r2SCAN meta-GGA gives Ca5YZn6 intermetallic (Cmmm, #65) an imaginary dielectric function ε_2 (interband only) at 3 eV of 7.3 and an imaginary dielectric function ε_2 (interband only) at 5 eV of 4.3. r2SCAN meta-GGA gives Sc4Pt3Cu intermetallic (R-3m, #166) an imaginary dielectric function ε_2 (interband only) at 0.5 eV of 107, an imaginary dielectric function ε_2 (interband only) at 0.75 eV of 50, an imaginary dielectric function ε_2 (interband only) at 1 eV of 21, an imaginary dielectric function ε_2 (interband only) at 1.25 eV of 11, an imaginary dielectric function ε_2 (interband only) at 1.5 eV of 7.8 and an imaginary dielectric function ε_2 (interband only) at 2 eV of 5.9. r2SCAN meta-GGA gives Ag4Zn7Ga intermetallic (P-3m1, #164) an imaginary dielectric function ε_2 (interband only) at 0.5 eV of 167, an imaginary dielectric function ε_2 (interband only) at 0.75 eV of 95, an imaginary dielectric function ε_2 (interband only) at 1 eV of 44, an imaginary dielectric function ε_2 (interband only) at 1.25 eV of 26, an imaginary dielectric function ε_2 (interband only) at 1.5 eV of 19 and an imaginary dielectric function ε_2 (interband only) at 2 eV of 16. r2SCAN meta-GGA predicts that Ti6PtSe2 (P-62m) has an imaginary dielectric function ε_2 (interband only) at 0.5 eV of 81, an imaginary dielectric function ε_2 (interband only) at 0.75 eV of 69, an imaginary dielectric function ε_2 (interband only) at 1 eV of 36, an imaginary dielectric function ε_2 (interband only) at 1.25 eV of 40, an imaginary dielectric function ε_2 (interband only) at 1.5 eV of 36 and an imaginary dielectric function ε_2 (interband only) at 2 eV of 25. r2SCAN meta-GGA predicts that Sr2PtZn2 (C2/m) has an imaginary dielectric function ε_2 (interband only) at 3 eV of 7.3 and an imaginary dielectric function ε_2 (interband only) at 5 eV of 3.6. r2SCAN meta-GGA predicts that scandium iridium phosphide (Sc3Ir7P4) (C2/m, #12) has an imaginary dielectric function ε_2 (interband only) at 0.5 eV of 36, an imaginary dielectric function ε_2 (interband only) at 0.75 eV of 24, an imaginary dielectric function ε_2 (interband only) at 1 eV of 20, an imaginary dielectric function ε_2 (interband only) at 1.25 eV of 21, an imaginary dielectric function ε_2 (interband only) at 1.5 eV of 22 and an imaginary dielectric function ε_2 (interband only) at 2 eV of 21. r2SCAN meta-GGA gives Ca2Ag3Zn4Al (P-4m2) an imaginary dielectric function ε_2 (interband only) at 3 eV of 4.3 and an imaginary dielectric function ε_2 (interband only) at 5 eV of 3.9. r2SCAN meta-GGA predicts that Ag2Au5Ga intermetallic (Pbam, #55) has an imaginary dielectric function ε_2 (interband only) at 0.5 eV of 165, an imaginary dielectric function ε_2 (interband only) at 0.75 eV of 59, an imaginary dielectric function ε_2 (interband only) at 1 eV of 33, an imaginary dielectric function ε_2 (interband only) at 1.25 eV of 18, an imaginary dielectric function ε_2 (interband only) at 1.5 eV of 12 and an imaginary dielectric function ε_2 (interband only) at 2 eV of 8.7.